DFT results

Calculations on 4H-SiC (P63mc) with Ti on 1.56% of the C sites (7.6×10²⁰ cm⁻³) (periodic array of neutral dopants, site beside 4 Si (quasi-cubic), at the undoped r2SCAN lattice, site symmetry m) with r²SCAN (remark: not checked against measurements) yield a lattice strain along c if the cell were freed of 0.537 %, a lattice strain perpendicular to c if the cell were freed of 0.254 %, a linear lattice strain per dopant density of 4.60 Å³ and a computed change in the band gap from the dopants' lattice strain alone of -0.014 eV.